{"formula": "silver (Ag)", "lab value": "shear modulus = 28 GPa (approximate), Young's modulus = 75 GPa (fcc), C11 = 124 GPa (A1, single crystal, 298 K, adiabatic), C12 = 93.4 GPa (single crystal, 293 K), C44 = 46 GPa (single crystal, 300 K)", "xc": "RPBE", "DOS near EF (about ±0.4 eV) [states/eV per atom]": 0.298, "GH [GPa]": 24.02, "E_Hill [GPa]": 65.05, "stiffness matrix element C11 [GPa]": 91.84, "stiffness matrix element C12 [GPa]": 65.37, "stiffness matrix element C44 [GPa]": 35.79}
{"formula": "GeP", "case": "sheet", "xc": "PBE", "lattice parameter a [angstrom]": 3.662, "b-axis lattice constant [angstrom]": 21.46, "average nearest-neighbour interatomic distance [angstrom]": 2.368, "thickness between the outermost atoms [angstrom]": 4.977, "mean interatomic distance between phosphorus and its 3 nearest neighbouring atoms [angstrom]": 2.376}
{"formula": "orthorhombic tantala (Ta2O5)", "sg": "Cmmm, #65", "case": "Zr_Ta, 1/8 substitution", "lab value": "undoped Ta2O5 (phase not stated): band gap = 4.0 eV", "xc": "revPBE", "theoretical largest Eg near the Fermi energy [eV]": 2.266, "theoretical energy separation between the highest filled and lowest empty states [eV]": 0.000}
{"formula": "monoclinic ordered Hf0.5Zr0.5S2", "sg": "P2/m, #10", "case": "nanosheet, 1L", "xc": "PBE+D3(BJ)", "energy of cleavage [J/m^2]": 0.40}
{"formula": "orthorhombic ordered Hf0.25Zr0.75O2", "sg": "Amm2, #38", "case": "Ta_Zr (site 1 of 2), 1/6 substitution", "xc": "MACE-MPA-0 (machine-learned potential)", "substitutional energy [eV]": 1.56}
{"formula": "PtNiGe2", "sg": "Pmn21", "case": "(100) surface, 7.2 Å film", "xc": "PBEsol", "γ_surf [J/m^2]": 1.52}
{"formula": "rhombohedral InSbSeTe2", "sg": "R3m, #160", "case": "nanosheet, N = 3 layers", "xc": "PET-OMat-S+D3(BJ) (machine-learned potential)", "energy of cleavage [J/m^2]": 0.50}
{"formula": "rhombohedral ordered ScAl0.5Ga0.5O3", "sg": "R3, #146", "xc": "HSE03", "remark": "doubtful: it includes the strain energy of another functional's geometry", "energy of mixing ΔE_mix (reference states: ScAlO3 and ScGaO3, both in space group R-3) [meV atom⁻¹]": 1.715}
{"formula": "WSiC2", "sg": "R3m", "case": "(11-20) surface, 6.2 Å film", "xc": "PBE", "average nearest-neighbour interatomic distance [angstrom]": 1.884, "geometric slab thickness excluding atomic radii [angstrom]": 4.903, "shortest interatomic distance [angstrom]": 1.805}
{"formula": "orthorhombic MoGeO4", "sg": "Cmmm, #65", "case": "(010)-oriented surface, 6.7 Å thick film", "xc": "r2SCAN", "remark": "not the ground state; doubtful: it includes the strain energy of another functional's geometry", "γ_surf [J/m^2]": 0.97}
{"formula": "Mg4PdZn", "sg": "C2/m", "case": "(100) surface, 20.2 Å film", "xc": "PBE", "DOS near EF (about ±0.2 eV) [states/eV per atom]": 0.354}
{"formula": "Heusler Co2MnSi", "sg": "Fm-3m", "lab value": "ordered moment = 3.6 μB (L21, for Mn)", "xc": "r2SCAN", "DOS near EF (about ±0.2 eV) [states/eV per atom]": 0.273, "average band velocity magnitude at EF [10⁵ m/s]": 5.791, "spin polarization ratio near the Fermi energy [%]": 99.55, "max. atomic spin moment ms [μ_B]": 3.057}
{"formula": "monoclinic ordered Mg0.5Zn0.5GeO3", "sg": "Cm, #8", "xc": "PBEsol", "energy of mixing ΔE_mix (reference states: MgGeO3 and ZnGeO3, both in space group C2/m) [meV atom⁻¹]": 0.233}
{"formula": "trigonal PdInSn2", "sg": "P-3m1, #164", "case": "(11-20)-oriented surface, 4.5 Å thick film", "xc": "PBEsol", "theoretical band-gap energy [eV]": 0.00}
{"formula": "C15 CaAl2", "sg": "Fd-3m", "case": "La substituting for Ca, 12.5% La", "xc": "PBE", "DOS near EF (about ±0.4 eV) [states/eV per atom]": 0.514}
{"formula": "tetragonal Ru2Rh4CoPtAl8", "sg": "I4mm, #107", "xc": "r2SCAN", "remark": "doubtful: it includes the strain energy of another functional's geometry", "energy of mixing ΔE_mix (reference states: RuRh2CoAl4 and RuRh2PtAl4, both in space group P4mm) [meV atom⁻¹]": -13.62}
{"formula": "titanium diselenide (TiSe2)", "case": "nanosheet", "xc": "r2SCAN+rVV10", "DOS near EF (about ±0.4 eV) [states/eV per atom]": 0.232}
{"formula": "orthorhombic Ga3PAs2", "sg": "Pmn2_1, #31", "case": "(100)-oriented surface, 5.9 Å thick film", "xc": "PBEsol+D3(BJ)", "ionization potential (IP) [eV]": 5.07}
{"formula": "tetragonal TaNbCN", "sg": "I-4m2, #119", "xc": "PET-OMAD-S (machine-learned potential)", "ω_max(Γ) of the simulation cell [cm^-1]": 616.0}
{"formula": "SnGe", "sg": "F-43m", "xc": "PBEsol", "cell volume per atom [Å3/atom]": 28.8}
{"formula": "rhombohedral MgB2TiO6", "sg": "R-3, #148", "xc": "TPSS", "remark": "doubtful: it includes the strain energy of another functional's geometry", "E_f [eV atom⁻¹]": -2.71}
{"formula": "cubic LiPdAgIn", "sg": "F-43m, #216", "xc": "MACE-MPA-0 (machine-learned potential)", "remark": "without LO-TO splitting", "top zone-centre optical mode [cm^-1]": 303}
{"formula": "orthorhombic ordered In0.8Ga0.2P", "sg": "Imm2, #44", "case": "(100)-oriented surface, 6.1 Å thick film", "xc": "PBEsol", "ionization potential (IP) [eV]": 5.25}
{"formula": "Ga2TeSe", "sg": "R3m", "case": "I substituting for Te, under -1% of biaxial strain in the (0001) plane (on the ordered crystal's own axes), 1 in 7", "xc": "PBE+D3(BJ)", "substitutional energy [eV]": 0.47}
{"formula": "monoclinic ordered Hf0.125Zr0.875Si", "sg": "C2, #5", "xc": "PBE", "ρ [g/cm3]": 6.131, "average nearest-neighbour interatomic distance [angstrom]": 2.593, "lattice parameter a [angstrom]": 8.418, "b-axis lattice constant [angstrom]": 9.945, "c [angstrom]": 7.539, "interaxial angle β in the conventional cell [deg]": 116.6}
{"formula": "trigonal ordered WS0.25Se1.75", "sg": "P3m1, #156", "case": "V_Se (q = 0) (site 2 of 7), 36-atom supercell, referenced to the pure elements", "xc": "PBE+D3(BJ)", "E_f [eV]": 3.18}
{"formula": "tetragonal SiC7", "sg": "P-42m, #111", "case": "V_C (q = 0) (site 2 of 3), -1% biaxial strain in the (001) plane, 32-atom supercell", "xc": "PBE0@PBE", "theoretical energy separation between the highest filled and lowest empty states [eV]": 2.316}
{"formula": "monoclinic ordered PbSe0.5Te0.5", "sg": "C2/m, #12", "case": "(100)-oriented surface, 21.7 Å thick film", "xc": "PBEsol", "ionization potential (IP) [eV]": 4.07}
{"formula": "rhombohedral LaYAlGaO6", "sg": "R3, #146", "case": "Cd_Al, 1/4 substitution", "xc": "PBE", "total magnetization of the cell [μ_B]": 0.928, "max. atomic spin moment ms [μ_B]": 0.070}
{"formula": "monoclinic MnCo3Pt2Ni2", "sg": "C2/m, #12", "xc": "revPBE", "DOS near EF (about ±0.4 eV) [states/eV per atom]": 1.042, "spin polarization ratio near the Fermi energy [%]": -41.74, "max. atomic spin moment ms [μ_B]": 3.144}
{"formula": "monoclinic ordered MoSe0.5S1.5", "sg": "Cm, #8", "case": "nanosheet, N = 2 layers", "xc": "PBE0@PBE", "theoretical minimum direct band gap [eV]": 2.535}
{"formula": "L10 NiFe", "sg": "P4/mmm, #123", "case": "(110)-oriented surface, 3.5 Å thick film", "xc": "PBEsol", "γ_surf [J/m^2]": 2.68}